Computed values

Q: What does TASK give for oxygen vacancy near the a-Al₂O₃/a-InGa₃Zn₂O₈ interface (5.2 Å into the amorphous Al2O3 from interface 1) (remark: one site in one model; shallow levels aren't counted; a lower structure may be missing)?
A: The stable charge state across the a-InGa₃Zn₂O₈ band gap is 2 e.

Q: What does TASK give for oxygen vacancy near the a-HfO₂/a-InGa₃Zn₂O₈ interface (0.7 Å into the amorphous InGa3Zn2O8 from interface 2) (remark: one site in one model; shallow levels aren't counted; a lower structure may be missing)?
A: The stable charge state across the a-InGa₃Zn₂O₈ band gap is 2 e.